Simulation summary

HfZr<sub>3</sub>Ni<sub>6</sub> [Cm] / r²SCAN / computed band-gap energy 0.0 eV
TaCoCuAl [F-43m], (110) surface, 4.2 Å film / HSE / computed band-gap energy 0.2 eV
Sc<sub>2</sub>RuPd [P4/mmm] / SCAN / computed band-gap energy 0.0 eV
Zn<sub>3</sub>AlGa<sub>4</sub> [R-3m] / r2SCAN+D3(BJ) / computed band-gap energy 0.0 eV